Calculated properties

According to RPBE, TlCu6Pd25S14 (Pm) (remark: −0.32 eV and −0.06 eV on other faces) has an adsorption energy of atomic hydrogen at the GGA-RPBE level of -0.38 eV.